Q: What does r²SCAN+rVV10 give for Ge on Se's site in gamma-InSe [R3m] (on the 3a site with 3 In neighbours at a mean 2.65 Å)?
A: The distance from the Ge atom to its nearest neighbour, In (charge -1) is 2.60 Å, the displacement of the Ge atom from the lattice site (charge -1) is 0.28 Å, the distance from the Ge atom to its nearest neighbour, In (charge -2) is 2.62 Å and the displacement of the Ge atom from the lattice site (charge -2) is 0.54 Å.